Ag6Cu5Al (Amm2), neutral copper monovacancy (next to 4 Ag and 8 Cu), calculated in a cell of 36 atoms
functional: r2SCAN+rVV10
D(E) averaged from about 0.4 eV below to about 0.4 eV above EF: 0.296 states/eV per atom

AlB2-type WB2
functional: MS-PBEl
D(E) averaged from about 0.4 eV below to about 0.4 eV above EF: 0.441 states/eV per atom

ScGe3 (P63/mmc)
functional: HSE06
D(E) averaged from about 0.4 eV below to about 0.4 eV above EF: 0.340 states/eV per atom

Ag2Al (P4/nmm), indium substitutional on silver (next to 12 Ag), on 1 of 16 sublattice sites
functional: r2SCAN
remark: doubtful
D(E) averaged from about 0.4 eV below to about 0.4 eV above EF: 0.342 states/eV per atom

Ta4WC2N3 (Cm), neutral nitrogen monovacancy (site 2 of 3), calculated in a cell of 30 atoms
functional: r2SCAN+SOC
D(E) averaged from about 0.4 eV below to about 0.4 eV above EF: 0.304 states/eV per atom

Ti5Ru4Al (P4/mmm), neutral Al vacancy, 40-atom cell
functional: SG4
D(E) averaged from about 0.4 eV below to about 0.4 eV above EF: 0.473 states/eV per atom

HfZr4Se7Te3 (P3m1), neutral hafnium on the zirconium site (site 2 of 4), calculated in a cell of 45 atoms
functional: r2SCAN+D3(BJ)
D(E) averaged from about 0.4 eV below to about 0.4 eV above EF: 0.192 states/eV per atom

Mg2In9Sn (P4/mmm), aluminum substitutional on magnesium, on 1 of 4 sublattice sites
functional: LDA
D(E) averaged from about 0.4 eV below to about 0.4 eV above EF: 0.427 states/eV per atom

CaIrNi (C2/m), neutral nickel on the iridium site, calculated in a cell of 36 atoms
functional: mBEEF
D(E) averaged from about 0.4 eV below to about 0.4 eV above EF: 0.709 states/eV per atom

B5N4As (Imm2), zinc substitutional on boron (next to 3 N), on 1 of 25 sublattice sites
functional: SOGGA
D(E) averaged from about 0.4 eV below to about 0.4 eV above EF: 0.038 states/eV per atom

Ti6TaSiC4 (P-6m2), neutral carbon monovacancy (site 1 of 2), calculated in a cell of 48 atoms
functional: HSE06
D(E) averaged from about 0.4 eV below to about 0.4 eV above EF: 0.387 states/eV per atom

VCoSi (P-62m), neutral silicon monovacancy (next to 3 Co and 6 V), calculated in a cell of 27 atoms
functional: LDA
D(E) averaged from about 0.4 eV below to about 0.4 eV above EF: 1.160 states/eV per atom
spin polarisation near the Fermi level: 3.52 %
M_tot per cell: 2.53 μ_B
maximum local spin moment: 0.170 μ_B